PbSSeSn [R3m], neutral Sn monovacancy, 28 atoms per supercell, pure elements as reference
functional: PET-OMAD-S (machine-learned potential)
formation energy: 0.93 eV

ordered In₀.₂₅Ga₀.₂₅Al₀.₅N [P-42m], neutral In monovacancy, 32 atoms per supercell, pure elements as reference
functional: PET-OMat-S (machine-learned potential)
formation energy: 5.64 eV

zinc blende gallium mononitride, neutral N monovacancy, Ga-rich case, periodic cell with 32 atoms
functional: r²SCAN
formation energy: 3.09 eV

InLi [Pm-3m], neutral Li monovacancy, Li-rich case, periodic cell with 32 atoms
functional: DFT-LDA
remark: doubtful: it includes the strain energy of another functional's geometry
formation energy: 1.00 eV

NiRuSi₂ [P2₁], neutral Si antisite on the Ni site, 32 atoms per supercell, pure elements as reference
functional: GGA-PBEsol
remark: doubtful: it includes the strain energy of another functional's geometry
formation energy: 2.82 eV

NbSe₄Sn [P-3m1], neutral Se monovacancy (next to 3 Sn), 24 atoms per supercell, pure elements as reference
functional: PBE+D3(BJ)
formation energy: 1.32 eV

SiGe [P1], neutral Si vacancy (site 4 of 6), 24-atom cell, Ge-rich
functional: PET-OMat-S (machine-learned potential)
formation energy: 2.63 eV

GeMgNSb [P3m1], neutral Ge interstitial, 36 atoms per supercell, pure elements as reference
functional: GGA-PBE
remark: doubtful: it includes the strain energy of another functional's geometry
formation energy: 1.70 eV

ordered KTa₀.₅Nb₀.₅O₃ [P4/mmm], neutral H interstitial, 30 atoms per supercell, pure elements as reference
functional: GGA-PBE
remark: doubtful: it includes the strain energy of another functional's geometry
formation energy: 3.40 eV

ordered Sn₀.₁₂₅Ge₀.₆₂₅Si₀.₂₅ [P3m1], neutral Si monovacancy (next to 1 Ge and 3 Sn), 32 atoms per supercell, pure elements as reference
functional: DFT-LDA
remark: doubtful: it includes the strain energy of another functional's geometry
formation energy: 1.56 eV

rock-salt ZnO [Fm-3m], neutral Zn vacancy, 32-atom cell, O-rich
functional: PW91
remark: doubtful: it includes the strain energy of another functional's geometry
formation energy: 1.45 eV

Hf₂Pd [Fm-3m], neutral Pd monovacancy, Hf-rich case, periodic cell with 24 atoms
functional: GGA-PBE
formation energy: 2.59 eV

ordered Ge₀.₅Si₂.₅N₄ [Pm], neutral N monovacancy (site 1 of 8), 28 atoms per supercell, pure elements as reference
functional: LAK
remark: doubtful: it includes the strain energy of another functional's geometry
formation energy: 5.74 eV

fluorite-type lutetium dihydride [Fm-3m], neutral C interstitial, Lu-rich case, periodic cell with 24 atoms
functional: DFT-LDA
remark: doubtful: it includes the strain energy of another functional's geometry
formation energy: 1.32 eV

t-elemental selenium, neutral Se interstitial, 27 atoms per supercell, pure elements as reference
functional: PBE+D3(BJ)
formation energy: 2.17 eV

C₂SiTa [R3m], neutral H interstitial, 28 atoms per supercell, pure elements as reference
functional: LAK
remark: doubtful: it includes the strain energy of another functional's geometry
formation energy: 0.25 eV

ordered MgSn₀.₅Si₀.₅N₂ [I-4], neutral Sn antisite on the Si site, 40 atoms per supercell, pure elements as reference
functional: r²SCAN
remark: doubtful: it includes the strain energy of another functional's geometry
formation energy: 3.50 eV

Ti4Cr2CN [P-3m1], neutral N vacancy, 32-atom cell, from the pure elements
functional: GGA-PBE
formation energy: 3.55 eV

SrPbTi2O6 [Pmm2], neutral O interstitial, 30-atom cell, from the pure elements
functional: PW91
remark: doubtful: it includes the strain energy of another functional's geometry
formation energy: 1.14 eV

ordered Hf₀.₅Zr₀.₅O₂ [P-4m2], neutral Li interstitial, 24 atoms per supercell, pure elements as reference
functional: GGA-PBEsol
formation energy: 1.71 eV

titanium(III) nitride [P6₃/mmc], neutral Ti monovacancy, N-rich case, periodic cell with 36 atoms
functional: GGA-PBE
remark: doubtful: it includes the strain energy of another functional's geometry
formation energy: 0.83 eV

ordered In₀.₅Ga₁.₅O₃ [Cm], neutral O monovacancy (site 6 of 6), 30 atoms per supercell, pure elements as reference
functional: GGA-PBEsol
formation energy: 4.43 eV

ordered InP₀.₂₅As₀.₇₅ [R3m], neutral P monovacancy, 32 atoms per supercell, pure elements as reference
functional: PET-OMat-S (machine-learned potential)
formation energy: 2.07 eV

barium triselenide [P-42₁m], neutral Se monovacancy (6-fold site), Se-rich case, periodic cell with 32 atoms
functional: PET-OMAD-S (machine-learned potential)
formation energy: 0.81 eV